When Ca4IrCu (space group C2/c) is calculated with r2SCAN, the formation enthalpy is -0.21 eV/atom.

We ran r2SCAN on Cs2C2 (caesium acetylide) (space group P-62m) and found that its mean atoms-in-molecules (AIM) charge on Cs is 0.80 e and its mean atoms-in-molecules (AIM) charge on C is -0.80 e.

We ran r2SCAN + spin-orbit coupling on ZrWFe4 (space group F-43m) and found that its spin magnetization μ₀M is 1.30 T.

We ran r2SCAN on delta-WN (space group P-6m2) (remark: metallic, and in good metals electrons carry most of the heat) and found that its B/G is 2.30, its longitudinal wave velocity is 6.28 km s⁻¹, its transverse wave speed cT is 3.30 km s⁻¹, its average sound velocity is 3.69 km s⁻¹, its Debye characteristic temperature is 506 K and its minimum lattice thermal conductivity is 1.5 W/(m K).

When TiNb5 (space group C2/m) is calculated with r2SCAN, the spectral reflectance R(λ) at 450 nm is 54 %, the spectral reflectance R(λ) at 550 nm is 53 %, the spectral reflectance R(λ) at 633 nm is 56 % and the spectral reflectance R(λ) at 650 nm is 59 %.

We ran r2SCAN+rVV10 on UOSeI (space group R3m) and found that its formation energy relative to the convex hull is 97 meV/atom, its atomisation energy per atom is 5.21 eV/atom, its density is 8.01 g cm⁻³ and its formation energy per atom including spin-orbit coupling is -1.982 eV/atom.

We ran HSE06 on RbLiSe (space group P4/nmm) and found that its theoretical direct gap Eg^dir is 3.44 eV, its theoretical band gap in the presence of spin-orbit coupling is 3.24 eV and its theoretical Eg^dir (with SOC) is 3.31 eV.

When CsRbTeF6 (space group P3) is calculated with r2SCAN, the band-gap shift per unit pressure is -15.6 meV/GPa, the theoretical volume deformation potential of the band gap aV is 0.40 eV, the theoretical hydrostatic deformation potential of the lowest direct gap (dE/d ln V) is 0.46 eV and the incompressibility K is 25.5 GPa.